Calculated properties

C on Si's site next to a vacancy of Si in 3C-SiC (space group F-43m) (3C polytype, charge -1, Cs symmetry) was studied in r2SCAN meta-GGA, where its length of the defect's shortest C-C bond equals 1.571 Å and its net spin magnetic moment equals 3 μ_B.